First-principles data

r2SCAN+rVV10 with HSE06 band edges gives CdSnAs2(110) (I-42d) on an AlSb(110) (F-43m) substrate (remark: not checked against measurements) a valence offset (film less substrate) of -0.06 eV and a conduction offset (film less substrate) of -1.42 eV.
DFT (r2SCAN) gives the interface between Ti2Cu3 and AlP(001) an interface energy of -0.08 J/m².
r2SCAN with HSE06 band edges gives the interface between ZrNi and GaN(10-10) (remark: this method failed its lab check) an electron barrier of 0.78 eV and a hole barrier of 2.37 eV.
r2SCAN+rVV10 with HSE06 band edges predicts that Co(0001) in contact with quartz-type SiO2(0001) has an electron barrier of 3.07 eV.
hybrid DFT (HSE06) gives AgAlSe2(101) (I-42d) on a MgGeAs2(101) (I-42d) substrate, fit 2 (remark: this method missed its lab check) a valence offset (film less substrate) of -0.82 eV and a conduction offset (film less substrate) of -0.04 eV.
r2SCAN+rVV10 gives a WS2/WSe2 van der Waals heterostructure a binding energy of 17.65 meV/Å², a spacing of 3.541 Å and an interface dipole of 0.027 eV.
r2SCAN+rVV10 with HSE06 band edges gives Mg2PN3(100) (Cmc21) on a NiF2(101) (P42/mnm) substrate a valence offset (film less substrate) of 1.77 eV and a conduction offset (film less substrate) of 0.93 eV.
HSE06 + spin-orbit coupling gives In0.1875Ga0.8125P/In0.3125Ga0.6875P grown on In0.4375Al0.5625P(001) an electron barrier from the first layer into the second of 0.068 eV, a hole barrier from the first layer into the second of 0.041 eV, a computed first layer's gap of 1.859 eV and a computed second layer's gap of 1.968 eV.
HSE06 + spin-orbit coupling gives Hg0.5Cd0.5S/Zn0.4375Cd0.5625Se0.8125Te0.1875 grown on InP(001) an electron barrier from the first layer into the second of 0.780 eV, a hole barrier from the first layer into the second of -0.485 eV, a computed first layer's gap of 1.161 eV and a computed second layer's gap of 1.455 eV.
r2SCAN+rVV10 gives an In(101) (I4/mmm)/LaInO3(110) (Pnma) stack (remark: this method failed a lab check: work of separation) a work of separation of 1.01 J/m².
r2SCAN with HSE06 band edges gives the interface between Sc5Si3 and Si(001), with As segregated at the interface (remark: this method failed its lab check) an electron barrier of 0.18 eV and a hole barrier of 0.94 eV.
r2SCAN+rVV10 gives a Fe(110) (Im-3m)/Sm2O2Te(103) (I4/mmm) stack a shortest distance across of 2.20 Å and an interface dipole of 2.10 eV.
r2SCAN+rVV10 predicts that a Rh2O3(100) (Pbcn)/Fe2O3(01-12) (R-3c) stack has a work of separation of 3.19 J/m², a shortest distance across of 1.99 Å and an interface dipole of -0.41 eV.
r2SCAN+rVV10 predicts that a Ni3P(110) (I-4)/ZnF2(110) (P42/mnm) stack has a shortest distance across of 2.05 Å and an interface dipole of -0.79 eV.
r2SCAN+rVV10 with HSE06 band edges gives BN(110) (F-43m) on a ZnPtF6(01-12) (R-3) substrate a valence offset (film less substrate) of 1.29 eV and a conduction offset (film less substrate) of 2.81 eV.
r2SCAN+rVV10 gives Ir(111) on MgCO3(10−14) (calcite structure) (remark: this method failed a lab check: a work of adhesion's change between two substrates) a work of separation of 0.57 J/m², a work of adhesion (at most twice the metal's surface energy) of 0.57 J/m² and a contact angle of 144 degrees.